| Formula | Symmetry | Case | Method | Remark | Result |
|---|---|---|---|---|---|
| CrMn2Pd | Fm-3m | - | PET-OMat-S (machine-learned potential) | - | formation enthalpy 0.07 eV per atom |
| Fe7Ni | Pmmm | biaxially strained by -0.75% in the (001) plane | EAM (force field) | - | strain energy per atom 1.601 meV/atom; ⟨σ∥⟩ (tension positive) -3.023 GPa |
| NaFe2BiO6 | R3 | FM | DFT-PBEsol | - | average volume per atom 10.5 A^3/atom |
| Ba2SiO4 | P2_1/m | biaxially strained by -3.6% in the (100) plane | DFT-HSE06 | doubtful: two programs disagree under PBEsol | hole eff. mass (directional harmonic avg.) 5.354 mₑ; strain energy per atom 13.22 meV/atom |
| chalcopyrite MgSiAs2 | I-42d | biaxially strained by -4.5% in the (100) plane, cell otherwise fixed | DFT (LDA) | - | strain energy per atom 44.84 meV/atom; ⟨σ∥⟩ (tension positive) -7.544 GPa |
| Rh3Ni3Cu | Cm | - | SevenNet-l3i5 (machine-learned potential) | - | K0 207 GPa |
| Sr4Sn3O10 | I4/mmm | +2.4% biaxial strain in the (100) plane, other dimensions held | rigid-ion Morse (force field) | - | strain energy per atom 14.86 meV/atom; ⟨σ∥⟩ (tension positive) 6.552 GPa |
| FePtNi14 | Amm2 | biaxially strained by -1.5% in the (100) plane | HISS | - | average DOS within approximately ±0.4 eV of the Fermi level 0.211 states/eV per atom; spin polarization near the Fermi level 0.36 %; maximum atom-resolved spin moment 3.361 μ_B |